{"compound": "Sb adsorbed on free-standing monolayer 1T-SnSe2", "method": "HSE", "remark": "the defect holds the carrier little better than the perfect sheet does; a charge is only barely stable; such values missed their lab check", "transition level above valence band (+2/+1) [eV]": 0.10, "transition level below conduction band (+2/+1) [eV]": 1.42, "transition level relative to the vacuum level (+2/+1) [eV]": -6.48}
{"compound": "a free-standing (011) film of 8 cation layers cut from polar orthorhombic (Pca21) ZrO2", "system": "polar axis c, in-plane lattice relaxed, with areas as cut, with 1 × (OH⁻ added on the positive face and H⁺ added on the negative face) per 38 Å² cell", "method": "r2SCAN+rVV10", "remark": "the same calculation in HSE06 missed its lab check; sensitive to the arrangement of H; the k-mesh can miss a band edge", "ionisation energy (from the bulk band edge, polarization's positive face) [eV]": 7.15, "ionisation energy (from the bulk band edge, polarization's negative face) [eV]": 6.30}
{"compound": "third transition state in the aqueous cleavage of the Si-N bond of Si(NH2)3-N(SiH3)2 (a cluster model of silicon nitride) by HF2⁻ with NH4⁺", "system": "3 further explicit waters, etchant at 1 mol/L, its parts already together, associative path; at this point: Si-F forms", "method": "ωB97M-V/SMD//B3LYP-D4", "Si-N Wiberg bond order (bond to the leaving group)": 0.66, "intrinsic atomic orbital charge on the central Si [e]": 1.76, "intrinsic atomic orbital charge on the leaving N [e]": -1.33, "Si-F Wiberg bond order (forming bond)": 0.14}
{"compound": "the gas-phase dissociation MoO2Cl2(OMe2)⁻ (in loosely held pieces) → MoO2Cl(OMe2) + Cl⁻", "method": "ωB97M-V//ωB97X-D3(BJ)", "remark": "not checked against measurements", "dissociation energy at 0 K [eV]": 2.34}